scalar-relativistic LDA gives a single gas-phase pair of neutral Sr atoms (lowest state found, E(AB) − E(A) − E(B)) (remark: not checked against measurements) an interaction energy (1.3 Å apart) of 67.72 eV, an interaction energy (1.4 Å apart) of 47.94 eV, an interaction energy (1.5 Å apart) of 34.35 eV, an interaction energy (1.6 Å apart) of 24.74 eV, an interaction energy (1.8 Å apart) of 13.01 eV and an interaction energy (2 Å apart) of 7.202 eV. scalar-relativistic r2SCAN predicts that an isolated neutral Kr–In atom pair (lowest state found, E(AB) − E(A) − E(B)) (remark: not checked against measurements) has an interaction energy (2.2 Å apart) of 2.722 eV, an interaction energy (2.4 Å apart) of 1.359 eV, an interaction energy (2.6 Å apart) of 0.659 eV, an interaction energy (2.8 Å apart) of 0.299 eV, an interaction energy (3 Å apart) of 0.118 eV and an interaction energy (3.25 Å apart) of 0.018 eV. scalar-relativistic CCSD(T) predicts that an isolated pair of neutral Fe and As atoms (lowest electronic state found, relative to the separate atoms) (remark: not checked against measurements) has an interaction energy (1.6 Å apart) of 4.753 eV, an interaction energy (1.8 Å apart) of 0.791 eV and an interaction energy (2 Å apart) of -0.693 eV. scalar-relativistic CCSD(T) gives an isolated neutral I–Cs atom pair (lowest state found, E(AB) − E(A) − E(B)) (remark: not checked against measurements) an interaction energy (2.4 Å apart) of 0.881 eV, an interaction energy (2.6 Å apart) of -1.408 eV and an interaction energy (2.8 Å apart) of -2.637 eV. scalar-relativistic LDA predicts that an isolated neutral K–Kr atom pair (lowest state found, E(AB) − E(A) − E(B)) (remark: not checked against measurements) has an interaction energy (0.6 Å apart) of 725.9 eV, an interaction energy (0.7 Å apart) of 454.6 eV, an interaction energy (0.8 Å apart) of 300.1 eV, an interaction energy (0.9 Å apart) of 201.8 eV, an interaction energy (1 Å apart) of 136.1 eV and an interaction energy (1.1 Å apart) of 93.43 eV. scalar-relativistic MP2 gives an isolated neutral F–Sn atom pair (lowest state found, E(AB) − E(A) − E(B)) (remark: not checked against measurements) an interaction energy (0.5 Å apart) of 902.7 eV, an interaction energy (0.6 Å apart) of 506.1 eV, an interaction energy (0.7 Å apart) of 298.9 eV, an interaction energy (0.8 Å apart) of 184.8 eV, an interaction energy (0.9 Å apart) of 117.2 eV and an interaction energy (1 Å apart) of 73.25 eV. scalar-relativistic Hartree-Fock gives an isolated neutral Y–Tl atom pair (lowest state found, E(AB) − E(A) − E(B)) (remark: not checked against measurements; lacks spin-orbit coupling, which matters here) an interaction energy (1.1 Å apart) of 183.7 eV, an interaction energy (1.2 Å apart) of 123.0 eV, an interaction energy (1.3 Å apart) of 83.96 eV, an interaction energy (1.4 Å apart) of 58.21 eV, an interaction energy (1.5 Å apart) of 40.85 eV and an interaction energy (1.6 Å apart) of 28.94 eV. scalar-relativistic MP2 predicts that a single gas-phase pair of neutral He atoms (lowest state found, E(AB) − E(A) − E(B)) (remark: the same calculation in r2SCAN missed its lab check on noble gases' repulsion below 80 eV) has an interaction energy (0.05 Å apart) of 923.6 eV, an interaction energy (0.07 Å apart) of 603.3 eV, an interaction energy (0.1 Å apart) of 370.6 eV, an interaction energy (0.125 Å apart) of 267.3 eV, an interaction energy (0.15 Å apart) of 202.1 eV and an interaction energy (0.2 Å apart) of 127.4 eV. scalar-relativistic Hartree-Fock predicts that an isolated neutral K–Br atom pair (lowest state found, E(AB) − E(A) − E(B)) (remark: not checked against measurements) has an interaction energy (1.1 Å apart) of 90.40 eV, an interaction energy (1.2 Å apart) of 62.37 eV, an interaction energy (1.3 Å apart) of 44.09 eV, an interaction energy (1.4 Å apart) of 32.05 eV, an interaction energy (1.5 Å apart) of 23.40 eV and an interaction energy (1.6 Å apart) of 17.05 eV. scalar-relativistic CCSD(T) predicts that an isolated neutral Be–Sc atom pair (lowest state found, E(AB) − E(A) − E(B)) (remark: not checked against measurements) has an interaction energy (1.5 Å apart) of 4.772 eV, an interaction energy (1.6 Å apart) of 3.773 eV and an interaction energy (2 Å apart) of 1.033 eV. scalar-relativistic r2SCAN gives an isolated neutral He–Ga atom pair (lowest state found, E(AB) − E(A) − E(B)) (remark: not checked against measurements) an interaction energy (0.07 Å apart) of 7600.3 eV, an interaction energy (0.1 Å apart) of 4461.0 eV, an interaction energy (0.125 Å apart) of 3120.1 eV, an interaction energy (0.15 Å apart) of 2281.3 eV, an interaction energy (0.2 Å apart) of 1313.2 eV and an interaction energy (0.25 Å apart) of 806.7 eV. scalar-relativistic MP2 gives a single gas-phase pair of neutral K atoms (lowest state found, E(AB) − E(A) − E(B)) (remark: not checked against measurements) an interaction energy (1.1 Å apart) of 70.63 eV, an interaction energy (1.2 Å apart) of 51.34 eV, an interaction energy (1.3 Å apart) of 37.40 eV, an interaction energy (1.4 Å apart) of 27.39 eV, an interaction energy (1.5 Å apart) of 20.01 eV and an interaction energy (1.6 Å apart) of 14.53 eV. scalar-relativistic ωB97M-V gives an isolated neutral Br–Sn atom pair (lowest state found, E(AB) − E(A) − E(B)) (remark: not checked against measurements) an interaction energy (0.7 Å apart) of 871.9 eV, an interaction energy (0.8 Å apart) of 532.7 eV, an interaction energy (0.9 Å apart) of 326.3 eV, an interaction energy (1 Å apart) of 204.7 eV, an interaction energy (1.1 Å apart) of 132.1 eV and an interaction energy (1.2 Å apart) of 87.07 eV. scalar-relativistic PBE0 predicts that an isolated neutral Mn–Fe atom pair (lowest state found, E(AB) − E(A) − E(B)) (remark: not checked against measurements) has an interaction energy (1.8 Å apart) of 1.893 eV, an interaction energy (2 Å apart) of 0.365 eV and an interaction energy (2.2 Å apart) of -0.409 eV. scalar-relativistic r2SCAN gives an isolated neutral Co–Re atom pair (lowest state found, E(AB) − E(A) − E(B)) (remark: not checked against measurements; r2SCAN's free Co atom has a configuration that isn't the lowest in CCSD(T); lacks spin-orbit coupling, which matters here) an interaction energy (1 Å apart) of 131.9 eV, an interaction energy (1.1 Å apart) of 77.40 eV, an interaction energy (1.2 Å apart) of 44.78 eV, an interaction energy (1.3 Å apart) of 25.30 eV, an interaction energy (1.4 Å apart) of 13.88 eV and an interaction energy (1.5 Å apart) of 7.234 eV. scalar-relativistic MP2 gives a single gas-phase pair of neutral Ni atoms (lowest state found, E(AB) − E(A) − E(B)) (remark: not checked against measurements) an interaction energy (0.6 Å apart) of 626.4 eV, an interaction energy (0.7 Å apart) of 355.1 eV, an interaction energy (0.8 Å apart) of 212.4 eV, an interaction energy (0.9 Å apart) of 126.5 eV, an interaction energy (1 Å apart) of 74.15 eV and an interaction energy (1.1 Å apart) of 43.06 eV.